Calculated properties

CaCuAs (calcium copper arsenide) (P6_3/mmc, no. 194) by r2SCAN meta-GGA -> me* in the ab plane 0.87 m_0, effective mass of electrons along the crystallographic c axis 0.63 m_0
CaPb2Cl6 (calcium lead chloride) (P4_2/mnm, no. 136) by r2SCAN+rVV10 -> me* in the ab plane 3.1 m_0, effective mass of electrons along the crystallographic c axis 1.4 m_0
(CNS3Br)(AsF6) (P-1) by r2SCAN+rVV10 -> electron effective mass at 2° from the a axis 4.4 m_0, effective mass of electrons at an angle of 13° to [1−1−1] 37 m_0
Rh3TlSnS2 (R-3m) by r2SCAN meta-GGA -> me* in the ab plane 1.1 m_0, effective mass of electrons along the crystallographic c axis 0.75 m_0
SnLa2O2Se3 (Pnma, no. 62) by r2SCAN meta-GGA -> b-axis electron effective mass 0.37 m_0, electron effective mass along a 0.56 m_0, effective mass of electrons along the crystallographic c axis 0.62 m_0
HfTlS2Cl (P2_1/m, no. 11) by r2SCAN+rVV10 -> b-axis electron effective mass 0.32 m_0, electron effective mass at 3° from the a axis 6.5 m_0
RbNa2I3 (Immm) by r2SCAN+rVV10 -> effective mass of electrons along the crystallographic c axis 0.32 m_0, electron effective mass along a 0.33 m_0, b-axis electron effective mass 0.34 m_0
GdScS3 (gadolinium scandium sulfide) (Pnma, no. 62) by r2SCAN meta-GGA -> electron effective mass along a 2.0 m_0, effective mass of electrons along the crystallographic c axis 3.2 m_0, b-axis electron effective mass 6.1 m_0
AgGa5S8 (silver gallium sulfide) (P-42m, no. 111) by r2SCAN meta-GGA -> me* in the ab plane 0.25 m_0, effective mass of electrons along the crystallographic c axis 0.31 m_0
Na7Al3O8 (sodium aluminum oxide) (P-1, no. 2) by r2SCAN meta-GGA -> effective mass of electrons (23° from the normal to the a–c plane) 0.43 m_0, effective mass of electrons at an angle of 9° to [011] 0.44 m_0, electron effective mass at 9° from the a axis 0.46 m_0
KCO2N3 (P2_1/c, no. 14) by r2SCAN meta-GGA -> electron m* at 19° relative to the a–b plane normal 3.5 m_0, electron effective mass at 19° from the a axis 7.4 m_0, b-axis electron effective mass 20 m_0
CaAg2F8 (calcium silver fluoride) (I422, no. 97) by r2SCAN meta-GGA -> me* in the ab plane 5.7 m_0, effective mass of electrons along the crystallographic c axis 1.6 m_0
RbCuCl4 (rubidium copper chloride) (C2/c, no. 15) by r2SCAN+rVV10 -> conduction-band effective mass 10° off the bc-plane normal 1.3 m_0, me* (10° from [001]) 5.5 m_0, b-axis electron effective mass 8.3 m_0
Na2OHI (P2_1/m, no. 11) by r2SCAN meta-GGA -> me* (2° from [001]) 0.33 m_0, conduction-band effective mass 2° off the bc-plane normal 0.34 m_0, b-axis electron effective mass 0.39 m_0
Ba2TbNbO6 (I4/m) by r2SCAN meta-GGA -> me* in the ab plane 1.0 m_0, effective mass of electrons along the crystallographic c axis 0.53 m_0
CsCuCdF6 (cesium copper cadmium fluoride) (Imma, no. 74) by r2SCAN meta-GGA -> electron effective mass along a 0.98 m_0, effective mass of electrons along the crystallographic c axis 41 m_0, b-axis electron effective mass 42 m_0
Ag2K2TeO6 (C2/m, no. 12) by r2SCAN meta-GGA -> b-axis electron effective mass 4.3 m_0, electron effective mass along a 7.4 m_0
KTl5Br6 (potassium thallium bromide) (C2/m, no. 12) by r2SCAN+rVV10 -> me* (28° from [001]) 0.38 m_0, conduction-band effective mass 28° off the bc-plane normal 0.41 m_0, b-axis electron effective mass 0.42 m_0
K2TlScF6 (R-3) by r2SCAN meta-GGA -> me* in the ab plane 1.2 m_0, effective mass of electrons along the crystallographic c axis 2.2 m_0
C10H18O3 (P-1, no. 2) by r2SCAN+rVV10 -> effective mass of electrons at an angle of 14° to [1−10] 2.5 m_0, effective mass of electrons at an angle of 8° to [110] 12 m_0
EuNa4Si2Se6 (C2, no. 5) by r2SCAN+rVV10 -> electron effective mass at 4° from the a axis 0.44 m_0, b-axis electron effective mass 0.49 m_0, electron m* at 4° relative to the a–b plane normal 4.8 m_0
BiTaO4 (Cm) by r2SCAN meta-GGA -> effective mass of electrons along the crystallographic c axis 0.46 m_0, b-axis electron effective mass 0.57 m_0, me* (⊥ bc) 7.5 m_0
C6H11BrO2 (P21/c) by r2SCAN+rVV10 -> b-axis electron effective mass 4.5 m_0, conduction-band effective mass 16° off the bc-plane normal 9.4 m_0
TiPaO4Cl (C2/m, no. 12) by r2SCAN meta-GGA -> b-axis electron effective mass 1.9 m_0, me* (8° from [001]) 4.5 m_0, conduction-band effective mass 8° off the bc-plane normal 10 m_0